Simulation summary

HSE gives W6Ti (space group R-3m) a density of states within about 0.4 eV of the Fermi level of 0.380 states/eV per atom.
optB88-vdW predicts that Ta substituting for Ti in Ti3Pt (space group Pm-3n) (1 in 24) has a density of states within about 0.4 eV of the Fermi level of 1.191 states/eV per atom.
GGA-PBEsol gives a neutral Zr antisite on the Ga site in GaCoZr4 (space group P4/mcc) (24-atom cell) a density of states within about 0.4 eV of the Fermi level of 1.186 states/eV per atom.
HSE12s predicts that a neutral N interstitial in GaIn3La3 (space group P-1) (28-atom cell) has a density of states within about 0.4 eV of the Fermi level of 0.646 states/eV per atom.
HSE12s predicts that ordered Mg0.5Cd0.5Zn2Rh4Ge (space group I4/mmm) has a density of states within about 0.4 eV of the Fermi level of 0.252 states/eV per atom and an energy of mixing from MgRh4Zn2Ge and CdRh4Zn2Ge in the P4/mmm structure of 2.365 meV/atom.
r²SCAN predicts that Pd-site In in Zn5Au2Pd (space group C2/m) (1 in 4) has a density of states within about 0.4 eV of the Fermi level of 0.222 states/eV per atom.
MS1 gives AgPd14Nb (space group P4/mmm) a density of states within about 0.4 eV of the Fermi level of 1.061 states/eV per atom.
r²SCAN gives GaPd5Y (space group P4/mmm) a density of states within about 0.4 eV of the Fermi level of 0.357 states/eV per atom.
AM05 gives Ga8BiTa15C8 (space group P3m1) a density of states within about 0.4 eV of the Fermi level of 0.359 states/eV per atom.
GGA-PBEsol gives a neutral vacant Ta site in Nb6Ta (space group I4/mmm) (35-atom cell) a density of states within about 0.4 eV of the Fermi level of 1.341 states/eV per atom.
MS0 gives Ru-site Ir in AlRuTi4N2 (space group P-6m2) (1 in 4) a density of states within about 0.4 eV of the Fermi level of 0.515 states/eV per atom.
GGA-PBEsol predicts that Cu-site Au in In2CuCo (space group P4/mmm) (1 in 8) has a density of states within about 0.4 eV of the Fermi level of 0.489 states/eV per atom, a net spin moment of the cell of 0.000 μB and a largest spin moment on one atom of 0.722 μB.